According to r²SCAN, VCsTeO6 (#46) has a density of 5.27 g/cm³, an energy above competing phases of -43 meV/atom and a cohesive energy of 4.63 eV/atom. At the r²SCAN level, Co3InSn2 (P6/mmm) shows a density of 8.52 g/cm³, a cohesive energy of 3.79 eV/atom and a states at Fermi level of 0.35 per eV per atom. According to r²SCAN+rVV10, Cs2BeSiO4 (Cm) has a density of 4.29 g/cm³, an energy above competing phases of 38 meV/atom and a cohesive energy of 5.34 eV/atom. At the PBE level, YF3 (Pm-3m) shows a density of 2.88 g/cm³ and a cohesive energy of 6.03 eV/atom. In experiments on YF3 (Pnma), the density is 5.07 g/cm³ and the cohesive energy is 6.14 eV per atom (heats of formation). According to r²SCAN, Al2ZnSiP4 (#82) has a density of 2.86 g/cm³, an energy above competing phases of 16 meV/atom and a cohesive energy of 3.92 eV/atom. According to r²SCAN+rVV10, PtThF6 (I41/a) has a density of 7.28 g/cm³, an energy above competing phases of 178 meV/atom and a cohesive energy of 5.29 eV/atom. At the PBE level, SrNdTi2O6 (Pmn21) shows a density of 5.78 g/cm³, an energy above competing phases of -3 meV/atom and a states at Fermi level of 0.32 per eV per atom. At the r²SCAN level, BiAgLi2O4 (#12) shows a density of 6.00 g/cm³, an energy above competing phases of 106 meV/atom and a cohesive energy of 3.64 eV/atom.